{"formula": "amorphous In-Zn-O with In:Zn = 1:3", "case": "O atom (bonded to 1 In and 3 Zn; to 2 In and 2 Zn without the defect; 2.03 Å from the defect) at an O vacancy with one H 3.5 Å away (charge -1; as H on metal; the missing O was bonded to 1 In and 3 Zn; the metals nearest to the vacant site are Zn at 1.5 Å, Zn at 2.0 Å, Zn at 2.1 Å, In at 2.1 Å and In at 3.5 Å)", "xc": "r²SCAN", "remark": "such values missed their lab check; a learned potential made the glass; it may ionize in a larger cell; metals trap two of the electrons, and in HSE06 such forms are almost never as stable as charge +1", "¹⁷O C_Q [MHz]": -0.79, "quadrupolar asymmetry": 0.86}
{"formula": "non-crystalline In–Ga–Zn oxide with [In]:[Ga]:[Zn] = 2:3:1", "case": "O atom (bonded to 2 In and 1 Ga at 1.84 to 2.16 Å), defect-free quenched configuration #8", "xc": "LAK on r2SCAN geometries", "remark": "such values missed their lab check; a learned potential made the glass", "¹⁷O C_Q [MHz]": 4.15}
{"formula": "amorphous In-Ga-O with In:Ga = 2:1", "case": "O atom (bonded to 3 In and 1 Ga at 1.91 to 2.27 Å), defect-free quenched configuration #5", "xc": "r2SCAN with semicore states", "remark": "such values missed their lab check; a learned potential made the glass", "¹⁷O C_Q [MHz]": -1.72}
{"formula": "amorphous In-Zn-O with In:Zn = 2:1", "case": "O atom (bonded to 3 In and 1 Zn; 3.19 Å from the defect) at an O vacancy (charge 0; the missing O was bonded to 3 In and 1 Zn; nearest metals In at 2.0 Å, In at 2.1 Å, In at 2.5 Å, Zn at 2.8 Å and In at 3.0 Å)", "xc": "HSE06 on r2SCAN geometries", "remark": "such values missed their lab check; a learned potential made the glass; it may ionize in a larger cell", "¹⁷O C_Q [MHz]": 2.04}
{"formula": "amorphous In-Zn-O with In:Zn = 1:5", "case": "O atom (bonded to 4 Zn; to 3 Zn without the defect; 3.35 Å from the defect) at an O vacancy holding one H (charge -1; as H on metal; the missing O was bonded to 1 In and 3 Zn; nearest metals Zn at 1.7 Å, Zn at 1.9 Å, In at 2.1 Å, Zn at 2.6 Å and Zn at 2.9 Å)", "xc": "LAK on r2SCAN geometries", "remark": "such values missed their lab check; a learned potential made the glass; it may ionize in a larger cell; metals trap two of the electrons, and in HSE06 such forms are almost never as stable as charge +1", "¹⁷O C_Q [MHz]": -2.64}
{"formula": "amorphous In-Ga-Zn oxide (In:Ga:Zn = 5:1:3)", "case": "O atom (bonded to 1 In and 3 Zn; 3.36 Å from the defect) at an O vacancy (charge 0; the missing O was bonded to 2 In, 1 Ga and 1 Zn; nearest metals In at 1.7 Å, In at 1.9 Å, Zn at 2.6 Å, Ga at 3.2 Å and Ga at 3.3 Å)", "xc": "LAK on r2SCAN geometries", "remark": "such values missed their lab check; a learned potential made the glass", "¹⁷O C_Q [MHz]": 2.37}
{"formula": "amorphous Ga-Zn oxide (Ga:Zn = 1:1)", "case": "O atom (bonded to 1 Ga and 2 Zn; to 1 Ga and 3 Zn without the defect; 2.42 Å from the defect) at interstitial H (charge +1; as a hydroxyl; nearest metals Zn at 2.3 Å, Zn at 2.4 Å, Zn at 2.4 Å, Zn at 2.6 Å and Ga at 3.6 Å)", "xc": "r²SCAN", "remark": "such values missed their lab check; a learned potential made the glass; the sign means little, as η is near 1", "¹⁷O C_Q [MHz]": 3.76, "quadrupolar asymmetry": 0.99}
{"formula": "InGaZnO4 (amorphous)", "case": "O atom (bonded to 2 In, 1 Ga and 1 Zn; 2.98 Å from the defect) at an O vacancy holding two H (charge 0; as one H on metal and a hydroxyl; the missing O was bonded to 3 In; nearest metals In at 2.0 Å, In at 2.2 Å, In at 2.3 Å, Zn at 3.0 Å and In at 3.2 Å)", "xc": "HSE06 on r2SCAN geometries", "remark": "such values missed their lab check; a learned potential made the glass; includes a lasting rearrangement of the glass", "¹⁷O C_Q [MHz]": -1.67}
{"formula": "amorphous In-Ga-O with In:Ga = 1:1", "case": "O atom (bonded to 1 In and 2 Ga; 3.07 Å from the defect) at interstitial H (charge -1; as H on metal; nearest metals In at 1.7 Å, Ga at 2.7 Å, In at 2.8 Å, Ga at 2.8 Å and Ga at 3.4 Å)", "xc": "HSE06 on r2SCAN geometries", "remark": "such values missed their lab check; a learned potential made the glass; usually not the lowest form at this charge", "¹⁷O C_Q [MHz]": 5.76}
{"formula": "amorphous In-Ga-O with In:Ga = 1:2", "case": "O atom (bonded to 1 In and 2 Ga at 1.82 to 2.11 Å), defect-free quenched configuration #4", "xc": "r2SCAN with semicore states", "remark": "such values missed their lab check; a learned potential made the glass", "¹⁷O C_Q [MHz]": 5.65}
{"formula": "amorphous In-Ga-Zn oxide (In:Ga:Zn = 3:2:1)", "case": "O atom (bonded to 3 In and 1 Ga; 3.98 Å from the defect) at interstitial H (charge -1; as a hydroxyl; nearest metals Zn at 2.2 Å, Zn at 2.4 Å, Zn at 2.5 Å, In at 3.0 Å and In at 3.1 Å)", "xc": "HSE06 on r2SCAN geometries", "remark": "such values missed their lab check; a learned potential made the glass; the structure isn't a minimum in HSE06; it may ionize in a larger cell; metals trap two of the electrons, and in HSE06 such forms are almost never as stable as charge +1; the sign means little, as η is near 1", "¹⁷O C_Q [MHz]": -2.61}
{"formula": "amorphous In-Ga-Zn oxide (In:Ga:Zn = 4:2:3)", "case": "O atom (bonded to 3 In and 1 Zn; 2.67 Å from the defect) at an O vacancy with one H 3.4 Å away (charge -1; as H on metal; the missing O was bonded to 1 In, 1 Ga and 2 Zn; the metals nearest to the vacant site are In at 1.4 Å, In at 2.1 Å, In at 2.1 Å, Zn at 3.0 Å and Ga at 3.4 Å)", "xc": "HSE06 on r2SCAN geometries", "remark": "such values missed their lab check; a learned potential made the glass; metals trap two of the electrons, and in HSE06 such forms are almost never as stable as charge +1", "¹⁷O C_Q [MHz]": 3.10}
{"formula": "non-crystalline In–Ga–Zn oxide with [In]:[Ga]:[Zn] = 5:1:6", "case": "O atom (bonded to 1 Ga and 3 Zn at 1.89 to 2.12 Å), defect-free quenched configuration #6", "xc": "LAK on r2SCAN geometries", "remark": "such values missed their lab check; a learned potential made the glass", "¹⁷O C_Q [MHz]": -2.08}
{"formula": "amorphous In-Zn-O with In:Zn = 5:1", "case": "O atom (bonded to 3 In; 2.92 Å from the defect) at an O vacancy (charge +2; the missing O was bonded to 2 In and 2 Zn; nearest metals Zn at 2.3 Å, In at 2.4 Å, In at 2.4 Å, Zn at 2.7 Å and In at 3.8 Å)", "xc": "r²SCAN", "remark": "such values missed their lab check; a learned potential made the glass; the sign means little, as η is near 1", "¹⁷O C_Q [MHz]": -4.68, "quadrupolar asymmetry": 0.95}
{"formula": "non-crystalline In–Ga–Zn oxide with [In]:[Ga]:[Zn] = 1:4:1", "case": "O atom (bonded to 2 Ga and 2 Zn; 3.41 Å from the defect) at interstitial H (charge +1; as a hydroxyl; nearest metals Ga at 2.4 Å, Ga at 2.4 Å, Zn at 2.4 Å, Ga at 2.8 Å and Zn at 3.1 Å)", "xc": "r²SCAN", "remark": "such values missed their lab check; a learned potential made the glass", "¹⁷O C_Q [MHz]": 4.19, "quadrupolar asymmetry": 0.06}
{"formula": "amorphous Ga-Zn-O with Ga:Zn = 1:5", "case": "O atom (bonded to 4 Zn at 1.92 to 2.12 Å), defect-free quenched configuration #3", "xc": "LAK on r2SCAN geometries", "remark": "such values missed their lab check; a learned potential made the glass", "¹⁷O C_Q [MHz]": 3.28}
{"formula": "amorphous In-Ga-O with In:Ga = 1:5", "case": "O atom (bonded to 1 In and 2 Ga; 3.87 Å from the defect) at an O vacancy with two H 4.0 and 5.8 Å away (charge +2; as one H on metal and a hydroxyl; the missing O was bonded to 3 Ga; the metals nearest to the vacant site are Ga at 2.1 Å, Ga at 2.2 Å, Ga at 2.6 Å, Ga at 2.8 Å and Ga at 3.0 Å)", "xc": "r²SCAN", "remark": "such values missed their lab check; a learned potential made the glass; includes a lasting rearrangement of the glass", "¹⁷O C_Q [MHz]": 5.83, "quadrupolar asymmetry": 0.47}
{"formula": "amorphous Ga-Zn-O with Ga:Zn = 2:1", "case": "O atom (bonded to 2 Ga and 1 Zn at 1.83 to 2.02 Å), defect-free quenched configuration #4", "xc": "r2SCAN with semicore states", "remark": "such values missed their lab check; a learned potential made the glass", "¹⁷O C_Q [MHz]": 5.24}
{"formula": "amorphous In-Zn-O with In:Zn = 1:2", "case": "O atom (bonded to 2 In and 2 Zn; 2.78 Å from the defect) at interstitial H (charge +1; as a hydroxyl; nearest metals Zn at 2.5 Å, In at 2.6 Å, Zn at 2.6 Å, Zn at 2.6 Å and In at 3.0 Å)", "xc": "r²SCAN", "remark": "such values missed their lab check; a learned potential made the glass; includes a lasting rearrangement of the glass", "¹⁷O C_Q [MHz]": -2.38, "quadrupolar asymmetry": 0.71}
{"formula": "amorphous Ga-Zn-O with Ga:Zn = 1:2", "case": "O atom (bonded to 1 Ga and 3 Zn; 2.82 Å from the defect) (the lower in coupling of 2 such) at an O vacancy (charge 0; the missing O was bonded to 4 Zn; nearest metals Zn at 1.5 Å, Zn at 1.6 Å, Zn at 1.9 Å, Zn at 2.2 Å and Zn at 3.1 Å)", "xc": "LAK on r2SCAN geometries", "remark": "such values missed their lab check; a learned potential made the glass", "¹⁷O C_Q [MHz]": -3.10}
{"formula": "amorphous In-Ga-Zn oxide (In:Ga:Zn = 2:1:2)", "case": "O atom (bonded to 2 In and 2 Zn; to 2 In, 1 Ga and 1 Zn without the defect; 3.04 Å from the defect) at an O vacancy holding one H (charge +1; as H on metal; the missing O was bonded to 2 Ga and 1 Zn; nearest metals Ga at 1.7 Å, Zn at 2.1 Å, Ga at 2.8 Å, Zn at 2.9 Å and In at 3.4 Å)", "xc": "LAK on r2SCAN geometries", "remark": "such values missed their lab check; a learned potential made the glass; includes a lasting rearrangement of the glass", "¹⁷O C_Q [MHz]": 2.32}
{"formula": "non-crystalline In–Ga–Zn oxide with [In]:[Ga]:[Zn] = 3:1:2", "case": "O atom (bonded to 1 In and 2 Ga; 3.53 Å from the defect) at interstitial H (charge -1; as a hydroxyl; nearest metals Ga at 2.3 Å, Zn at 2.6 Å, In at 2.7 Å, Ga at 2.8 Å and In at 2.8 Å)", "xc": "LAK on r2SCAN geometries", "remark": "such values missed their lab check; a learned potential made the glass; it may ionize in a larger cell; metals trap two of the electrons, and in HSE06 such forms are almost never as stable as charge +1", "¹⁷O C_Q [MHz]": 4.64}
{"formula": "non-crystalline In–Ga–Zn oxide with [In]:[Ga]:[Zn] = 4:1:1", "case": "O atom (bonded to 1 In, 1 Ga and 1 Zn; 3.60 Å from the defect) at interstitial H (charge +1; as a hydroxyl; nearest metals Zn at 2.4 Å, Ga at 2.5 Å, In at 2.6 Å, In at 2.8 Å and In at 2.9 Å)", "xc": "r²SCAN", "remark": "such values missed their lab check; a learned potential made the glass", "¹⁷O C_Q [MHz]": 5.88, "quadrupolar asymmetry": 0.77}
{"formula": "non-crystalline In–Ga–Zn oxide with [In]:[Ga]:[Zn] = 1:2:1", "case": "O atom (bonded to 1 In, 1 Ga and 1 Zn; 3.35 Å from the defect) at interstitial H (charge -1; as a hydroxyl; nearest metals Ga at 2.4 Å, Zn at 2.6 Å, In at 3.0 Å, Ga at 3.1 Å and Ga at 3.5 Å)", "xc": "HSE06 on r2SCAN geometries", "remark": "such values missed their lab check; a learned potential made the glass; it may ionize in a larger cell; metals trap two of the electrons, and in HSE06 such forms are almost never as stable as charge +1", "¹⁷O C_Q [MHz]": 3.85}
{"formula": "In2O3 (amorphous)", "case": "O atom (bonded to 3 In; 3.34 Å from the defect) at an O vacancy (charge 0; the missing O was bonded to 4 In; nearest metals In at 2.0 Å, In at 2.2 Å, In at 2.5 Å, In at 2.5 Å and In at 3.4 Å)", "xc": "HSE06 on r2SCAN geometries", "remark": "such values missed their lab check; a learned potential made the glass; it may ionize in a larger cell", "¹⁷O C_Q [MHz]": 5.77}
{"formula": "amorphous Ga-Zn-O with Ga:Zn = 5:1", "case": "O atom (bonded to 3 Ga; 2.16 Å from the defect) at an O vacancy holding one H (charge +1; as H on metal; the missing O was bonded to 3 Ga; nearest metals Ga at 1.8 Å, Ga at 1.8 Å, Ga at 2.0 Å, Zn at 2.9 Å and Ga at 3.0 Å)", "xc": "r²SCAN", "remark": "such values missed their lab check; a learned potential made the glass", "¹⁷O C_Q [MHz]": 5.03, "quadrupolar asymmetry": 0.61}
{"formula": "non-crystalline In–Ga–Zn oxide with [In]:[Ga]:[Zn] = 2:1:3", "case": "O atom (bonded to 2 In and 1 Zn; 2.57 Å from the defect) at an O vacancy with one H 2.2 Å away (charge -1; as H on metal; the missing O was bonded to 1 Ga and 2 Zn; the metals nearest to the vacant site are In at 1.6 Å, In at 1.8 Å, Ga at 2.5 Å, Zn at 2.6 Å and Zn at 3.2 Å)", "xc": "r²SCAN", "remark": "such values missed their lab check; a learned potential made the glass; the structure isn't a minimum in HSE06; metals trap two of the electrons, and in HSE06 such forms are almost never as stable as charge +1; includes a lasting rearrangement of the glass", "¹⁷O C_Q [MHz]": 5.82, "quadrupolar asymmetry": 0.41}